DFT results

Within LDA, Mn2S3 (manganese sulfide) in R-3c (at p = 6 GPa) is found to have an electronic density of states near the Fermi level (within about 0.2 eV) of 0.765 states/eV per atom and a largest local magnetic moment (spin contribution) of 1.496 μ_B.

Within TM, orthorhombic GeSe (ε_[010] = +0.75%, uniaxial) is found to have an electron effective mass m* of 0.26 m₀.

Within LDA, NaAlSiS4 in I-4 (remark: doubtful) is found to have an electron effective mass m* of 0.38 m₀.

Within GFN1-xTB (tight binding), Ti5C4 (titanium carbide) in I4/m (remark: without LO-TO splitting) is found to have a highest Γ-point phonon frequency of 555 cm^-1.